Calculated properties

Within DFT-r2SCAN, tetragonal PbP (space group I4mm) is found to have a root-mean-square Fermi velocity of 12.41 10⁵ m/s, a plasma frequency along a of 8.20 eV, a plasma frequency along b of 8.20 eV and a plasma frequency along c of 2.27 eV. cubic Tc<sub>4</sub>K<sub>3</sub>O<sub>12</sub> (space group P23) was studied in r²SCAN+rVV10, where its energy of formation equals -1.75 eV/atom. Within DFT-HSE06, monoclinic ThZnN<sub>2</sub> (space group Cm) is found to have a theoretical least direct gap of 3.32 eV and a density of 8.51 g/cm³. Within r²SCAN+U, orthorhombic NiAgCs<sub>2</sub>O<sub>4</sub> (space group Amm2) is found to have a net moment of 0.00 μB/atom. Sn5As6 (space group R-3m) was studied in DFT-r2SCAN, where its energy of formation equals -0.02 eV/atom. Y6ScS8 (space group Fm-3m) was studied in isotropic Eliashberg theory in r²SCAN, where its superconducting temperature by isotropic Eliashberg theory equals 0.2 K. Within r²SCAN's bands fitted to HSE06's (with spin-orbit coupling), tetragonal AlPTe<sub>4</sub> (space group P-42c) (temperature: 900, bands: hse06, carriers: electrons, doping: 19) is found to have a band gap of the bands used, in HSE06 with spin-orbit coupling of 1.00 eV. Within Boltzmann equation in r²SCAN+U, monoclinic Ni<sub>2</sub>Ge<sub>3</sub>O<sub>8</sub> (space group C2/m) is found to have a share of the lattice thermal conductivity that is tunnelling between modes in r2SCAN+U at 300 K of 2 % and a mean width of the phonons, as a share of their frequency, in r2SCAN+U at 300 K of 1.4 %. monoclinic BiCsS<sub>2</sub> (space group C2/c) was studied in DFT-r2SCAN, where its density equals 4.41 g/cm³, its energy above competing phases equals 26 meV/atom and its cohesive energy equals 3.09 eV/atom. Within DFT-r2SCAN, tetragonal ordered In<sub>0.8</sub>Ga<sub>0.2</sub>Pb (space group P4/m) is found to have a density of 9.23 g/cm³, a cohesive energy of 2.61 eV/atom and a states at Fermi level of 0.44 per eV per atom. monoclinic Ti<sub>4</sub>Cu<sub>5</sub>Na<sub>10</sub>GeO<sub>20</sub> (space group C2/m) was studied in r²SCAN+U, where its shear modulus equals 69 GPa and its Young's modulus equals 173 GPa. rhombohedral InAsF<sub>6</sub> (space group R-3) was studied in DFT-HSE06, where its theoretical band gap equals 4.51 eV. Within DFT-HSE06, trigonal Al<sub>2</sub>HgGe<sub>2</sub>O<sub>6</sub> (space group P-31m) is found to have a volume of 15.5 Å³/atom. TlNO<sub>3</sub>-III (space group Pnma) was studied in DFT-r2SCAN, where its theoretical band gap equals 3.33 eV. Within r²SCAN+rVV10, triclinic BiNOF<sub>6</sub> (space group P1) (ISPIN = 1) is found to have a density of 4.82 g/cm³ and a cohesive energy of 3.30 eV/atom. Within DFT-r2SCAN, monoclinic NiZn<sub>4</sub>S<sub>5</sub> (space group C2) is found to have a net moment of 0.00 μB/atom. The (201) surface of orthorhombic LiLu<sub>2</sub>O<sub>5</sub>B (space group Pbam) was studied in DFT-r2SCAN, where its ionization energy equals 5.51 eV. rhombohedral Mo<sub>2</sub>InSe<sub>4</sub> (space group R-3m) (spin-orbit: if heavy) was studied in isotropic Eliashberg theory in r²SCAN, where its superconducting temperature by isotropic Eliashberg theory in r2SCAN, with any correction for spin-orbit coupling equals 4.9 K. Within DFT-HSE06, hexagonal K<sub>3</sub>BSe<sub>3</sub> (space group P6<sub>3</sub>/m) is found to have a highest vibration at Γ, without the longitudinal shift, in HSE06 of 702 cm⁻¹, a strength of the strongest infrared line in HSE06 of 1018 km/mol per formula unit, a strength per volume of all the infrared lines in HSE06 of 6.20 km/mol per Å³, a share of the strongest infrared line in the strength of all, in HSE06 of 69 % and a frequency of the strongest infrared line in HSE06 of 702 cm⁻¹. Li2InHf2N4F (space group R-3m) (temperature: 300) was studied in Boltzmann equation in PET-MAD, on a structure that the potential relaxed and DFT didn't, where its mean width of the phonons, as a share of their frequency, at 300 K by the Boltzmann equation in a learned potential equals 31.17 %. Within DFT-r2SCAN, tetragonal Nb<sub>2</sub>N (space group I4<sub>1</sub>/amd) (spin-orbit: if heavy) is found to have a resistivity at 300 K of a square wire 8 nm wide in r2SCAN, with any correction for spin-orbit coupling of 43.0 μΩ cm. Within DFT-r2SCAN, tetragonal InZn<sub>2</sub>Ti (space group P4/mmm) is found to have an energy of formation of -0.23 eV/atom. The (114) surface of tetragonal SnBeLi<sub>2</sub>Te<sub>4</sub> (space group I-4) was studied in r²SCAN+rVV10, where its surface energy equals 0.50 J/m2. Within DFT-r2SCAN, monoclinic ordered Hf<sub>0.5</sub>Ti<sub>2.5</sub>N<sub>2</sub> (space group C2/m) is found to have a ratio of the second-greatest to the greatest of the three principal plasma energies of 0.88, a share of sunlight that a flat surface absorbs of 43 %, a transmittance of daylight through a film 200 nm thick of 0.00 %, a plasmonic quality −ε1/ε2 at 555 nm of 0.16, a reflectance at 555 nm of 54 % and a contrast of the reflectance between polarisations at 555 nm of 9 points. orthorhombic Zr<sub>4</sub>O<sub>5</sub>N<sub>2</sub> (space group Fmm2) was studied in DFT-r2SCAN, where its energy of formation equals -3.09 eV/atom. Within DFT-HSE06, monoclinic ZrBiBaCs<sub>3</sub>Te<sub>3</sub> (space group P2<sub>1</sub>/c) is found to have a theoretical band gap of 1.86 eV. wurtzite SiC was studied in DFT-HSE06, where its theoretical least direct gap equals 5.06 eV, its density equals 3.24 g/cm³ and its energy above competing phases equals -273 meV/atom. When SiC (P63mc) is measured, the density is 3.2 g/cm³ (2H wurtzite, single crystal, X-ray density, X-ray diffraction). When SiC (3C, F-43m) is measured, the smallest direct gap is 6.0 eV (298 K). rhombohedral Ir<sub>2</sub>TiHfLi<sub>2</sub>GeSi (space group R3m) (temperature: 300) was studied in Boltzmann equation in PET-OMat, on a structure that the potential relaxed and DFT didn't, where its mean lattice thermal conductivity at 300 K by the Boltzmann equation in a learned potential equals 8.84 W/(m K), its lattice thermal conductivity in its best direction at 300 K by the Boltzmann equation in a learned potential equals 9.51 W/(m K), its lattice thermal conductivity in its worst direction at 300 K by the Boltzmann equation in a learned potential equals 7.50 W/(m K), its ratio of the best direction's lattice thermal conductivity to the worst's at 300 K by the Boltzmann equation in a learned potential equals 1.27, its mean lattice thermal conductivity with one isotope of each element at 300 K by the Boltzmann equation in a learned potential equals 8.95 W/(m K) and its mean width of the phonons, as a share of their frequency, at 300 K by the Boltzmann equation in a learned potential equals 0.75 %. Within DFT-r2SCAN, wurtzite GaSb (space group P63mc) is found to have a density of 5.52 g/cm³, an energy above competing phases of 12 meV/atom and a cohesive energy of 2.92 eV/atom. Experimentally, GaSb (F-43m) has a cohesive energy of 138.6 kcal/mol. Experimentally, GaSb (cubic, F-43m) has a density of 5.613 g/cm³ (298 K). Within r²SCAN+rVV10, trigonal MoHgAsPSe<sub>2</sub> (space group P3m1) is found to have a bulk modulus of 39 GPa. Within DFT-r2SCAN, tetragonal NbZrN (space group P4/mmm) is found to have a shear modulus of 81 GPa and a Young's modulus of 215 GPa. CsNdO2 (space group P63/mmc) (carriers: electrons) was studied in PBEsol, with HSE06's band energies, where its electron mobility from full matrix elements, along the best axis equals 49 cm²/(V s), its electron mobility in the basal plane, where the crystal is tetragonal, trigonal or hexagonal equals 49 cm²/(V s), its electron mobility along c, where the crystal is tetragonal, trigonal or hexagonal equals 31 cm²/(V s), its weighted electron mobility, the mobility times the density-of-states mass to the power 3/2 equals 55 cm²/(V s), its momentum relaxation time of electrons equals 13 fs and its size of the Seebeck coefficient with 10¹⁸ electrons per cm³, by that model equals 460 μV/K.